OsAl (Pm-3m), F trapped at a vacancy of Os, F next to 2 Al by PBEsol on rescaled r²SCAN geometries (remark: not checked against measurements) => binding energy E_b between the vacancy and the F interstitial (zero-point vibrations omitted, positive if binding is favourable) 3.34 eV, vacancy trap binding energy for the fluorine interstitial (attraction positive, r2SCAN ZPVE included) 3.37 eV
CsCl-type RuSi(110) slab with one O-for-Ru substitution 4.2 Å below its Ru/Si-terminated surface, oxygen relaxes away from the ideal site by rev-vdW-DF2 => height of O relative to the top atomic plane of the clean surface -4.89 Å, deviation of the oxygen atom from the regular lattice position 1.12 Å, minimum O–Si interatomic distance 1.77 Å, minimum O–Ru interatomic distance 2.17 Å, q_Bader(O) -1.50 e, max. host atom displacement 0.20 Å
C2H5/Ru(10-11) adsorption system by RPBE//rev-vdW-DF2 (remark: the same calculation in rev-vdW-DF2 missed its lab check) => ΔE_form (ref. CH4(g) and H2(g)) 1.43 eV
alpha-Al2O3, defect pair of C on the Al site and an interstitial H atom, charge +2, C1 symmetry, local vibrational mode: the 3rd highest of 6 by r2SCAN (remark: its lab check passed, but had no case like this; may depend on the cell's size and k-points) => Δω_harm (¹²C→¹³C at defect C) -42.4 cm⁻¹, Δω_harm (¹⁶O → ¹⁸O at an O site 1.29 Å from the defect C) -12.1 cm⁻¹
gas-phase reaction GaH2(hmds) → GaH2 + hmds, hmds: bis(trimethylsilyl)amido by CCSD(T)//PBE0-D3(BJ) (remark: not checked against measurements) => ΔH_diss(298 K) of the bond 416.5 kJ/mol
gaseous SiI(NMe2)3, name: tris(dimethylamino)iodosilane by ωB97M-V without VV10//ωB97X-D3(BJ) => magnitude of the dipole moment 2.91 D
interstitial Cu at the Σ7 (321)[-111] symmetric tilt grain boundary in diamond-cubic Si, most stable site, charge +1, one solute atom per 1.66 nm² by r2SCAN (remark: no finite-size charge correction) => shortest Cu–Si interatomic distance involving the solute 2.37 Å, atoms-in-molecules (AIM) charge of the Cu solute atom 0.05 e, Voronoi volume of the Cu solute 20.3 Å3
an O vacancy near the interface of HfO2/SiO2 on Si(110), 1.0 Å into the amorphous SiO2 from interface 2, the first interface of SiO2 with HfO2, at a site bonded to 2 Hf + 1 Si, Fermi level at the VBM of Si, against O2 molecules by HISS (remark: one site in one model; not checked against measurements) => defect formation energy in charge state +1 5.82 eV, defect formation energy in charge state 0 5.70 eV
second transition state in the aqueous cleavage of the Zr-N bond of ZrF3-NHZr(OH)3 (a cluster model of the oxidised surface of a nitride of Zr) by HF, 3 further explicit waters, etchant at 1 mol/L, a path on which the metal first binds the new group; at this point: Zr-N breaks by B3LYP-D4/C-PCM => Zr–N distance to the leaving group 3.465 Å, unsigned wavenumber of the imaginary mode 61 cm⁻¹
bare (010) surface of NiSi (space group Pnma, b < a and b < c), C atom (in C2H5; bonded to 3 H and C) of reacted ZnEt2 (split into C2H5Zn (on Ni and Si) and C2H5 (on Si)), adsorbate coverage of 0.44 per nm² by r²SCAN ΔSCF on r²SCAN+rVV10 geometries (remark: not checked against measurements; the thin slab distorts; the surface is metastable, as it has a lower form; other products may be lower) => C 1s BE shift referenced to C with 3 H and one C as bonded neighbours in diethyl zinc vapour, after addition of the adsorbate-free substrate's work function -1.37 eV, initial-state part of the C 1s shift (relative to C bonded to 3 H and C in gaseous ZnEt2, after adding the adsorbate-free surface's work function) 0.73 eV, final-state (screening) part of the C 1s shift (relative to C bonded to 3 H and C in gaseous ZnEt2, after adding the adsorbate-free surface's work function) -2.10 eV
c-BN, defect pair of a B monovacancy and a N monovacancy, charge -1, spin 1/2, about Cs symmetry, nucleus: N with 4 B at 1.56 to 1.59 Å, 2.44 Å from the atom with the most spin by PBEsol on HSE06 geometries => a_iso(¹⁴N) 5.36 MHz, nitrogen-14 anisotropic hyperfine parameter (A∥ − a)/2 1.96 MHz, ¹⁴N NQCC 0.05 MHz, net spin within the atom's Voronoi cell 0.032 electrons
gaseous AgCp, name: (cyclopentadienyl)silver by ωB97M-V//ωB97X-D3(BJ) => Ag 5s AO contribution to the excess-electron MO (optimized anion) 82 %, C 2p AO contribution to the excess-electron MO (optimized anion) 7 %, residual weight of the relaxed anion's extra-electron orbital after projecting out the occupied free-atom shells 8 %, √⟨r²⟩ of the excess-electron orbital at the anion's equilibrium structure 2.3 Å
bare, unpassivated (001) surface of the C54 polymorph of TiSi2, surface Ti atom (bonded to 4 Si, and to 2 O and Ru of the adsorbate; level with the adsorbate-free surface's top heavy atom) beside reacted RuO4 (split into O3Ru (on Si and Ti) and O (on Si and Ti)), adsorbate coverage of 0.64 per nm² by RPBE ΔSCF on r²SCAN+rVV10 geometries (remark: its lab check passed, but had no case like this; the thin slab distorts; the surface is metastable, as it has a lower form; other products may be lower) => Ti 2p3/2 BE shift from the substrate signal 0.90 eV
SiF2/W(110) adsorption system by RPBE//rev-vdW-DF2 (remark: the same calculation in rev-vdW-DF2 missed its lab check on binding energies) => adsorption free energy in the harmonic approximation at 200 °C and 10 Pa -0.72 eV, adsorption free energy in the harmonic approximation at 300 °C and 10 Pa -0.46 eV, adsorption free energy in the harmonic approximation at 400 °C and 10 Pa -0.21 eV
the reaction Mo((CH3)3CN)(N(CH3)2)* → Mo((CH3)3CN)* + N(CH3)2* on Si-terminated hexagonal MoSi2(10-11) by harmonic transition-state theory on RPBE//rev-vdW-DF2 (remark: the surface itself rearranges; no saddle, and the path may rise further) => log10 k_fwd (s⁻¹) at 200 °C 13.0, log10 k_fwd (s⁻¹) at 300 °C 13.1, log10 k_fwd (s⁻¹) at 400 °C 13.1, log10 of the reverse rate coefficient in s⁻¹ per surface site at 300 °C, for unit coverages of the reacting species 5.5
amorphous In2O3, In atom (neighbours O at 2.10, 2.18, 2.22 and 2.32 Å; H at 1.78 Å; nearest metal In at 3.27 Å; 1.77 Å from the defect) at an O vacancy holding one H (charge +1; as H on metal; the missing O was bonded to 4 In; nearest metals In at 1.8 Å, In at 2.6 Å, In at 2.6 Å, In at 3.6 Å and In at 3.6 Å) by r2SCAN (remark: not checked against measurements; a learned potential made the glass; includes a lasting rearrangement of the glass; without the cell's charged background, about 0.2 eV higher per unit of positive charge; with the core hole its sign may differ) => initial-state indium 1s core-electron binding energy minus its mean value in the film without defects 0.21 eV, In 1s binding energy shift without final-state effects, relative to the same atom in the absence of the defect -0.11 eV
gaseous SiF2(NHtBu), name: (tert-butylamido)difluorosilicon by ωB97M-V//ωB97X-D3(BJ) => Si 3p AO contribution to the excess-electron MO (optimized anion) 40 %, Si 3s AO contribution to the excess-electron MO (optimized anion) 34 %, F 2p AO contribution to the excess-electron MO (optimized anion) 11 %, N 2p AO contribution to the excess-electron MO (optimized anion) 6 %, √⟨r²⟩ of the excess-electron orbital at the anion's equilibrium structure 1.8 Å
amorphous InGaZnO4, Ga atom (bonded to 4 O; 3.84 Å from the defect) at interstitial H (charge +1; as a hydroxyl; nearest metals Ga at 2.4 Å, Zn at 2.5 Å, In at 2.7 Å, Ga at 2.8 Å and In at 3.1 Å) by r2SCAN (remark: such values missed their lab check; a learned potential made the glass) => C_Q(⁷¹Ga) -16.5 MHz, quadrupolar asymmetry 0.59
AlN(10-10), with one NH2 on each top Al and one H on each top N, N atom (in H4HfN2; bonded to 2 H and Hf; accepting an H bond from N; one of 2 alike) of the adsorbed product of the step N-H* + N-Hf(NH2)3* → (N)2Hf(NH2)2* + NH3 (earlier: HfCl4 binds at N-H and loses Cl as HCl, then NH3 replaces the grafted group's Cl with NH2, releasing HCl (three times)), coverage 1.08 per nm² by r²SCAN+rVV10 (remark: the product may have lower forms) => d(N–H) 1.01 Å, d(N–Hf) 2.06 Å, H-to-acceptor distance in the hydrogen bond received from nitrogen 2.19 Å, height above the topmost non-hydrogen atom of the adsorbate-free surface 1.4 Å
clean (110) surface of RuAl, surface Ru atom (bonded to 6 Al and 4 Ru, and to N of the adsorbate; 0.2 Å above the adsorbate-free surface's top heavy atom) beside intact adsorbed HNEtMe, adsorbate coverage of 1.00 per nm² by r²SCAN ΔSCF on r²SCAN+rVV10 geometries (remark: its lab check passed, but had no case like this; its calibration, in a metal, may not carry over) => E_B(Ru 3d5/2) (E_F = 0, calibrated to one experimental line) 278.87 eV
Al (Fm-3m), jump of one solute In atom into a neighboring Al vacancy, 2.83 Å jump with fractional vector 0, 0.5, 0.5 by r²SCAN + a wind-force scattering model (remark: this method missed its lab check) => wind effective valence times resistivity, K, with the current parallel to the atomic jump (negative sign for a wind force along the electron flow) -81 μΩ·cm
AlF3(s) (R-3c), etch reaction AlF3(s) + 2 NMe3(g) → AlF3(NMe3)2(g) by RPBE//r²SCAN+rVV10 (remark: only r2SCAN+rVV10 has a lab check's verdict) => net reaction energy per atom removed -0.07 eV
tetragonal (P42/nmc) ZrO2 with uncompensated vacancies on 3.12% of the O sites, clamped to the polar phase's (001) plane at 0% biaxial strain, in its own lowest orientation, Zr32O62 cell by PBEsol (remark: the same calculation in r2SCAN+rVV10 missed its lab check) => tr(ε^S)/3 (static, relative) 57.5, static κ normal to the film at fixed strain, in-plane fourfold axis 76.8, ε_min^S (static, smallest principal value) 19.5, median principal value of the static relative permittivity tensor, constant strain 74.6, largest principal static dielectric constant at fixed strain 78.3
bond scission of adsorbed HCO that gives CO* and H* on cobalt (0001) by RPBE//rev-vdW-DF2 (remark: the saddle is mainly another motion than the bond's breaking) => reaction barrier measured from the adsorbed reactant 0.15 eV
the reaction SiF2CH3* → CH3* + SiF2* on Si-terminated Mo3Si(110) by harmonic transition-state theory on r²SCAN+rVV10//rev-vdW-DF2 (remark: the same calculation in rev-vdW-DF2 missed its lab check on barriers) => log10 k_fwd (s⁻¹) at 200 °C 4.9, log10 k_fwd (s⁻¹) at 300 °C 6.1, log10 k_fwd (s⁻¹) at 400 °C 7.0, log10 of the reverse rate coefficient in s⁻¹ per surface site at 300 °C, for unit coverages of the reacting species 7.0
Sc-doped wurtzite GaN with Sc on 50% of cation sites, (0001) film, 0% biaxial strain, one Ga24Sc24N48 SQS by PBEsol (remark: the same calculation in r2SCAN+rVV10 missed its lab check) => ε_∞,⊥ 6.39, out-of-plane optical dielectric constant (parallel to c) 6.72
(Ga, Mo) co-doped rutile TiO2 with 2 Ga and 1 Mo on Ti sites in 8 formula units, lowest-energy config. found, stress = 0, s.g. Imm2, ideal-rutile axes a ≤ b by PBEsol (remark: not checked against measurements; the cell is polar, so this may be a frozen ferroelectric's response; undoped rutile TiO2 comes out much too soft; includes local shifts around the defects) => formal-charge ionic polarization 12.7 μC/cm2
H⁻ + WF4⁺ ion-pair channel of gas-phase WHF4 under electron impact by B2GP-PLYP-D3(BJ)//ωB97X-D3(BJ) (remark: not checked against measurements) => thermochemical reaction threshold ΔE(0 K) 10.71 eV
HfO2 (Pca21), interstitial H, net spin 1 μB at charge 0 and 0 μB at charge -1, in a metastable form at charge 0 by DD-r²SCAN (remark: one charge is never the lowest (negative U); from an extrapolated curve; such barriers missed their lab check, and real ones can be far lower) => classical thermal barrier for electron capture from the 1D configuration-coordinate model, starting charge state 0 0.22 eV, hole capture barrier E_b (classical, CCD, initial charge state q = -1) 0.30 eV
unsaturated bond on a Ge atom bonded to three other Ge atoms, close to the interface of GeO2 on Ge(001), 0.9 Å into the Ge from interface 1, total charge +1, reaction: Ge-H + H on an anion → bare Ge + H2 by HSE06 (remark: one path at one site in one model; a doubtful saddle; no saddle lies above both ends; not checked against measurements) => activation barrier in the forward direction 1.36 eV, reverse reaction barrier 0.00 eV
β-Si3N4(0001) with NH2 and NH coverages of 6.0 and 6.0 nm⁻², band of the bend of NH bonded to two Si (mixed with the torsion of NH2 bonded to Si; the 4th highest in wavenumber of 4 such; one mode per cell) at the reacting site before the step N-HfCl3* + NH3 → N-HfCl2(NH2)* + HCl (earlier: HfCl4 binds at N-H and loses Cl as HCl), A_cell = 1.5 nm² by PBEsol (remark: not checked against measurements) => IR intensity per cell from the dynamic dipole normal to the surface 0.0 km/mol
In-Ga-Zn oxide (amorphous, 5:1:3 metal atomic ratio), O atom (of a hydroxyl; neighbours Zn at 2.01 Å (which has 4 O), In at 2.17 Å (5 O), In at 2.30 Å (6 O); H at 1.002 Å; 1.0 Å from the defect) at interstitial H (charge +1; as a hydroxyl; nearest metals Zn at 2.2 Å, Ga at 2.5 Å, In at 2.7 Å, In at 2.7 Å and In at 2.7 Å), 1 eV broadening, energies calibrated against the measured ZnO peak by r²SCAN with a full core hole (remark: not checked against measurements; a learned potential made the glass; the structure isn't a minimum in HSE06) => O K-edge absorption intensity at the top of peak 1 of 2 (as a cross section) 0.92 Mb, cross section at the 2nd of 2 maxima in the O K-edge NEXAFS 1.50 Mb